First-principles data

- free-standing (111) slab of polar orthorhombic (Pca21) HfO2 with 8 cation layers, polar axis c, bare: r2SCAN+rVV10 (remark: not checked against measurements) avg. bond length (cation layer no. 1 from the +P surface) 2.104 angstrom, avg. bond length (cation layer no. 2 from the +P surface) 2.122 angstrom, avg. bond length (cation layer no. 3 from the +P surface) 2.123 angstrom, avg. bond length (cation layer no. 4 from the +P surface) 2.123 angstrom, avg. bond length (cation layer no. 5 from the +P surface) 2.123 angstrom, avg. bond length (cation layer no. 6 from the +P surface) 2.122 angstrom
- free-standing (111) slab of polar orthorhombic (Pca21) ZrO2 with 5 cation layers, polar axis c, with 2 × (O replaced by 2 F) on each face per 46 Å² cell: r2SCAN+rVV10 (remark: not checked against measurements; it may have no barrier to the lower form; only metastable) avg. bond length (cation layer no. 1 from the +P surface) 2.085 angstrom, avg. bond length (cation layer no. 2 from the +P surface) 2.127 angstrom, avg. bond length (cation layer no. 3 from the +P surface) 2.132 angstrom, avg. bond length (cation layer no. 4 from the +P surface) 2.132 angstrom, avg. bond length (cation layer no. 5 from the +P surface) 2.099 angstrom
- slab model of the tetragonal Hf0.5Zr0.5O2 (101) surface (P42/nmc, free-standing, 8 cation layers), indexed on a 3.6 × 3.6 × 5.2 Å cell, Hf and Zr in alternate planes, with 4 × (O replaced by 2 F) on each face per 45 Å² cell: r2SCAN+rVV10 (remark: not checked against measurements; the film left that phase as it relaxed, and what it became depends on the search) mean nearest-neighbor cation–anion distance in cation layer 1 from the face with higher E_vac 2.091 angstrom, mean nearest-neighbor cation–anion distance in cation layer 2 from the face with higher E_vac 2.131 angstrom, mean nearest-neighbor cation–anion distance in cation layer 3 from the face with higher E_vac 2.126 angstrom, mean nearest-neighbor cation–anion distance in cation layer 4 from the face with higher E_vac 2.124 angstrom, mean nearest-neighbor cation–anion distance in cation layer 5 from the face with higher E_vac 2.125 angstrom, mean nearest-neighbor cation–anion distance in cation layer 6 from the face with higher E_vac 2.127 angstrom